Computed values

When Ti3Cu4Ge2 in P-62m is calculated with r²SCAN, the volume is 14.0 Å³ per atom.

When BiRhS in P213 is calculated with r²SCAN, the volume is 19.7 Å³ per atom.